{"formula": "amorphous InGaZnO4 with a low mass density of 5.53 g cm⁻³", "case": "O atom (bonded to 2 In and 1 Ga; 3.73 Å from the defect) at interstitial H (charge +1; as a hydroxyl; nearest metals In at 2.6 Å, In at 2.7 Å, Zn at 2.8 Å, Zn at 3.0 Å and In at 3.1 Å)", "xc": "LAK on r2SCAN geometries", "remark": "such values missed their lab check; a learned potential made the glass", "electric quadrupole coupling constant C_Q of the O-17 nucleus [MHz]": 4.99}
{"formula": "amorphous In-Zn oxide (In:Zn = 1:5)", "case": "O atom (bonded to 4 Zn; 3.05 Å from the defect) at interstitial H (charge -1; as H on metal; nearest metals Zn at 1.6 Å, Zn at 1.7 Å, Zn at 2.4 Å, Zn at 2.6 Å and Zn at 3.1 Å)", "xc": "LAK on r2SCAN geometries", "remark": "such values missed their lab check; a learned potential made the glass; usually not the lowest form at this charge; the sign means little, as η is near 1", "electric quadrupole coupling constant C_Q of the O-17 nucleus [MHz]": 2.05}
{"formula": "non-crystalline Ga-Zn oxide of metal composition Ga:Zn = 5:1", "case": "O atom (bonded to 2 Ga and 1 Zn; 3.09 Å from the defect) at an O vacancy holding one H (charge +1; as H on metal; the missing O was bonded to 3 Ga; nearest metals Ga at 2.0 Å, Ga at 2.4 Å, Ga at 2.5 Å, Ga at 3.1 Å and Zn at 3.5 Å)", "xc": "HSE06 on r2SCAN geometries", "remark": "such values missed their lab check; a learned potential made the glass", "electric quadrupole coupling constant C_Q of the O-17 nucleus [MHz]": 5.42}
{"formula": "amorphous 3:1:1 indium-gallium-zinc oxide", "case": "O atom (neighbours Ga at 1.89 Å (which has 4 O), Zn at 1.97 Å (3 O), Zn at 2.09 Å (5 O), In at 2.16 Å (5 O); 2.58 Å from the defect) at an O vacancy (charge +2; the missing O was bonded to 2 In and 2 Zn; nearest metals In at 2.2 Å, In at 2.3 Å, Zn at 2.4 Å, Zn at 2.8 Å and Zn at 3.0 Å)", "xc": "LAK on r2SCAN geometries", "remark": "such values missed their lab check; a learned potential made the glass", "electric quadrupole coupling constant C_Q of the O-17 nucleus [MHz]": 2.41, "EFG asymmetry parameter η": 0.27}
{"formula": "amorphous 2:1:2 indium-gallium-zinc oxide", "case": "O atom (bonded to 4 In; 3.16 Å from the defect) at interstitial H (charge +1; as a hydroxyl; nearest metals Ga at 2.3 Å, Ga at 2.5 Å, Zn at 2.7 Å, Ga at 3.3 Å and In at 3.3 Å)", "xc": "LAK on r2SCAN geometries", "remark": "such values missed their lab check; a learned potential made the glass; includes a lasting rearrangement of the glass", "electric quadrupole coupling constant C_Q of the O-17 nucleus [MHz]": -1.09}
{"formula": "non-crystalline In-Zn oxide of metal composition In:Zn = 1:3", "case": "O atom (neighbours In at 2.10 Å (which has 5 O), Zn at 2.14 Å (4 O), In at 2.16 Å (5 O), In at 2.20 Å (6 O); 2.87 Å from the defect) at an O vacancy holding one H (charge +1; as H on metal; the missing O was bonded to 2 In and 2 Zn; nearest metals In at 2.1 Å, Zn at 2.2 Å, In at 2.5 Å, Zn at 2.7 Å and Zn at 2.7 Å)", "xc": "LAK on r2SCAN geometries", "remark": "such values missed their lab check; a learned potential made the glass", "electric quadrupole coupling constant C_Q of the O-17 nucleus [MHz]": 3.02, "EFG asymmetry parameter η": 0.62}
{"formula": "amorphous 4:1:1 indium-gallium-zinc oxide", "case": "O atom (bonded to 2 In, 1 Ga and 1 Zn at 2.05 to 2.23 Å), defect-free, melt-quenched sample 4", "xc": "r²SCAN", "remark": "such values missed their lab check; a learned potential made the glass", "electric quadrupole coupling constant C_Q of the O-17 nucleus [MHz]": 1.67, "EFG asymmetry parameter η": 0.45}
{"formula": "non-crystalline In-Ga oxide of metal composition In:Ga = 1:1", "case": "O atom (bonded to 1 In and 2 Ga at 1.83 to 2.11 Å), defect-free, melt-quenched sample 4", "xc": "LAK on r2SCAN geometries", "remark": "such values missed their lab check; a learned potential made the glass", "electric quadrupole coupling constant C_Q of the O-17 nucleus [MHz]": 2.48}
{"formula": "amorphous 10:1:1 indium-gallium-zinc oxide", "case": "O atom (bonded to 3 In and 1 Zn at 1.95 to 2.23 Å) (the lower in coupling of 2 such), defect-free, melt-quenched sample 2", "xc": "LAK on r2SCAN geometries", "remark": "such values missed their lab check; a learned potential made the glass", "electric quadrupole coupling constant C_Q of the O-17 nucleus [MHz]": -2.05}
{"formula": "non-crystalline In-Ga oxide of metal composition In:Ga = 3:1", "case": "O atom (bonded to 4 In; 2.38 Å from the defect) at an O vacancy (charge +2; the missing O was bonded to 4 In; nearest metals In at 2.3 Å, In at 2.3 Å, In at 2.5 Å, In at 3.0 Å and In at 3.2 Å)", "xc": "LAK on r2SCAN geometries", "remark": "such values missed their lab check; a learned potential made the glass; includes a lasting rearrangement of the glass", "electric quadrupole coupling constant C_Q of the O-17 nucleus [MHz]": 2.78}
{"formula": "amorphous 2:2:1 indium-gallium-zinc oxide", "case": "O atom (bonded to 2 In, 1 Ga and 1 Zn; 3.13 Å from the defect) at interstitial H (charge -1; as H on metal; nearest metals Zn at 1.6 Å, In at 1.9 Å, In at 3.0 Å, Zn at 3.3 Å and Zn at 3.3 Å)", "xc": "LAK on r2SCAN geometries", "remark": "such values missed their lab check; a learned potential made the glass; usually not the lowest form at this charge; includes a lasting rearrangement of the glass", "electric quadrupole coupling constant C_Q of the O-17 nucleus [MHz]": -2.26}
{"formula": "amorphous In-Ga-Zn oxide (In:Ga:Zn = 1:3:6)", "case": "O atom (bonded to 4 Zn; 3.38 Å from the defect) at an O vacancy (charge +2; the missing O was bonded to 1 Ga and 3 Zn; nearest metals Zn at 1.9 Å, Zn at 2.4 Å, Ga at 2.8 Å, Zn at 3.0 Å and Zn at 3.1 Å)", "xc": "r²SCAN", "remark": "such values missed their lab check; a learned potential made the glass", "electric quadrupole coupling constant C_Q of the O-17 nucleus [MHz]": 1.66, "EFG asymmetry parameter η": 0.77}